crystal, space group, case, theory, remark, result
niobium(III) oxide, C2/c, -, HISS+SOC, -, calculated VBM–CBM gap 0.0 eV
SrLa₂O₄, Cmcm, "sulfur on the oxygen site (next to 2 La and 2 Sr), 1 of 16 replaced", DFT (r2SCAN), -, calculated largest Eg near the Fermi energy 2.988 eV; calculated energy gap between occupied and unoccupied states 2.988 eV
Ta2ZnBr2Cl4, C2/m, -, vdW-DF2, "doubtful: the average over energy may be far from the value at the Fermi level itself, and can even change the other way", density of states within about 0.4 eV of the Fermi energy 0.317 states/eV per atom
(100) RbCuO₂ surface, Cmcm, 12.1 Å thick film, HISS, doubtful: it includes the strain energy of another functional's geometry, specific surface energy 0.2 J m-2
Sr₅AgZn₄, P4/mmm, -, hybrid DFT (HSE06), doubtful: it includes the strain energy of another functional's geometry, heat of formation -0.1 eV/atom
Sr₂Zn₄GeSi₃, P4̄m2, "aluminum on the silicon site (4-fold site), 1 of 12 replaced", DFT (r2SCAN), -, substitutional energy -0.2 eV
Ni₂AuZn, -, "(100) slab, around 8 Å in thickness, indices relative to the ordered structure's axes, outermost Au exchanged for Pt", DFT (PBEsol), -, mean nearest-neighbour distance 2.539 Å; thickness d from the bottommost to the topmost atom 6.485 Å; nearest-neighbour distance from a substitution site to the rest of the slab 2.536 Å
ZrNi₅Zn₇, C2, "neutral antisite zinc on the nickel sublattice (11-fold site), 26-atom supercell, elemental reference states", DFT (PBEsol), -, defect formation enthalpy ΔHf 0.3 eV
calcium hexafluoroplatinate, R3̄, "aluminum on the platinum site, 1 of 4 replaced", N12, -, calculated largest Eg near the Fermi energy 2.705 eV; calculated energy gap between occupied and unoccupied states 0.000 eV
MnNi3Ga, C2/c, "(110) surface, 7.8 Å film", DFT (PBEsol), -, density of states within about 0.2 eV of the Fermi energy 0.888 states/eV per atom; spin polarization around the Fermi energy -6.97 %; maximum site-projected spin moment 3.489 Bohr magnetons
PbSnSeTe, R3̄m, "phosphorus on the tellurium site (next to 6 Sn), 1 of 8 replaced", DFT (r2SCAN), "doubtful: the cells may differ in a second way, such as a distortion that only some of them made, so their differences needn't come from the stated change", substitutional energy 1.0 eV
Ta₃Mo₅, Im3̄m, "neutral missing molybdenum atom (next to 8 Mo), 32-atom cell, Mo-rich growth conditions", hybrid DFT (HSE06), doubtful: it includes the strain energy of another functional's geometry, defect formation enthalpy ΔHf 5.2 eV